DFT results

* BaPtAs2 (Cmcm), r2SCAN structure, axes c < a < b: HSE mean Fermi velocity 7.99 ×10⁵ m/s